First-principles data

- Sr2YGa2S6F (P-421m): r2SCAN+rVV10 net magnetization 0.00 Bohr magnetons per atom
- TlIr₈W (#63): r²SCAN elongation of the Wulff shape 1, Wulff shape flatness 14.92, fractional area of the dominant set of symmetry-equivalent faces on the Wulff polyhedron 88 %, mean surface energy of the equilibrium morphology 0.46 J m-2
- MoWMg₂N₄ (#59): r²SCAN G-modulus 208 GPa, modulus of elasticity 496 GPa
- AuWTa₂(001) (#129), slab: large: RPBE DFT-RPBE adsorption energy E_ads of H 0.16 eV
- SrPb2SbAs (R3m), (0001) surface: r2SCAN+rVV10 surface energy 0.27 J m-2
- AsPSe₃(010) (#14): r2SCAN+rVV10 valence band maximum below the vacuum level 5.62 eV
- Ta3AlC (Cmcm): r²SCAN density 13.09 g/cm³, energy above the convex hull of competing phases 35 meV/atom, E_coh 7.49 eV/atom, total density of states (TDOS) at EF 0.34 per eV per atom
- Nb₃K₂O₆ (#193): r²SCAN G-modulus 72 GPa, modulus of elasticity 181 GPa